formula; symmetry; case; method; remark; result
Mg3BeO4; Cm; -; DFT-PBE; doubtful: the cell and its end members may not have kept one structure; ΔH_mix relative to BeO (P63mc) and MgO (P63mc) 105.7 meV/atom
PdPtSTe; R3m; sheet, 2 layers; r²SCAN+D3(BJ); -; cleaving energy 0.78 J m-2